AgCu2GaSe4 (I-42m) / PET-OMat-S (machine-learned potential) / C44: 17.25 GPa / Poisson's ratio (Voigt–Reuss–Hill average): 0.400 / longitudinal sound speed in the polycrystalline material: 3.698 km/s / transverse sound velocity vt of the polycrystalline aggregate: 1.513 km/s / Debye temperature from elastic wave velocities: 179.3 K